Calculated properties

Ca2SnGeSe4 (space group P2/m) by HSE → computed band gap 1.5 eV
SnSi3 (space group P3m1) by r²SCANh → computed band gap 0.6 eV
MoZr2N (space group Immm, orthorhombic) by PBEsol+DMFT → computed band gap 0.0 eV
ε-molybdenum trioxide, +3% (001) biaxial strain by HSE → computed band gap 3.7 eV; vs experiment: unstrained MoO3 (Pnma): band gap = 2.9 eV (direct)